First-principles data

At the DFT (PBEsol) level, a neutral N vacancy (next to 3 Mo and 3 Ti) in HfTi2MoN4 in P-3m1 (32-atom cell) shows a DOS within ~0.4 eV of E$_{F}$ of 0.542 states/eV per atom.
According to HSE12s, a substitutional Hf impurity at the vanadium site in V$_{3}$W$_{5}$ in Im$\bar{3}$m (1 of 12 replaced) has a DOS within ~0.4 eV of E$_{F}$ of 0.583 states/eV per atom.
At the AM05 level, Fe substituting for Co (site 3 of 4) in Co7Pd3 in P-6m2 (14.3% Fe) shows a DOS within ~0.4 eV of E$_{F}$ of 1.023 states/eV per atom, a spin polarization near the Fermi level of -62.09 %, a net magnetic moment of the simulation cell (spin only) of 13.93 μ_B and a maximum site-projected spin moment of 2.803 μ_B.
According to BLYP, SrPdGa4 in Cmcm has a DOS within ~0.4 eV of E$_{F}$ of 0.374 states/eV per atom.
At the hybrid DFT (HSE06) level, a substitutional Nb impurity at the Mo site (site 6 of 7) in Ti$_{3}$Mo$_{13}$ in Amm2 (1 of 26 replaced) shows a DOS within ~0.4 eV of E$_{F}$ of 0.538 states/eV per atom.
According to hybrid DFT (HSE06), a substitutional Ta impurity at the Zr site (12-fold site) in Zr$_{3}$Cu$_{4}$Si$_{4}$ in C2/m (1 of 9 replaced) has a DOS within ~0.4 eV of E$_{F}$ of 0.337 states/eV per atom.
At the HSE12s level, a neutral N interstitial in HfNb2WN4 in P-6m2 (32-atom cell) shows a DOS within ~0.4 eV of E$_{F}$ of 0.250 states/eV per atom.
At the HSEsol level, a neutral Co vacancy (next to 4 B, 4 Co and 7 Fe) in Fe$_{5}$Co$_{3}$B$_{4}$ in Cm (36-atom host supercell) shows a DOS within ~0.4 eV of E$_{F}$ of 0.285 states/eV per atom, a spin polarization near the Fermi level of -16.74 %, a net magnetic moment of the simulation cell (spin only) of 52.16 μ_B and a maximum site-projected spin moment of 3.169 μ_B.
According to DFT (LDA), Sc2ZrNi4Si4 in Immm has a DOS within ~0.4 eV of E$_{F}$ of 0.533 states/eV per atom.
According to DFT (PBEsol), a substitutional Co impurity at the Fe site in Zr$_{5}$FeSb$_{3}$ in P6$_{3}$/mcm (1 of 4 replaced) has a DOS within ~0.4 eV of E$_{F}$ of 0.738 states/eV per atom, a spin polarization near the Fermi level of -3.40 % and a maximum site-projected spin moment of 1.006 μ_B.
At the hybrid DFT (HSE06) level, SrNi$_{2}$Si$_{2}$N in I4/mmm shows a DOS within ~0.4 eV of E$_{F}$ of 0.253 states/eV per atom.
At the DFT (PBEsol) level, RuZn$_{4}$Cd$_{2}$ in I4/mmm shows a DOS within ~0.4 eV of E$_{F}$ of 0.369 states/eV per atom, a shear modulus (VRH average) of 47.89 GPa, a Young's modulus E in the Hill approximation of 125.2 GPa, a highest Gamma-point phonon wavenumber of the calculated cell of 239.2 cm-1, a formation energy referenced to the Fm$\bar{3}$m phases of RuZn$_{6}$ and RuCd$_{6}$ of 62.25 meV per atom and a ν$_{VRH}$ of 0.307.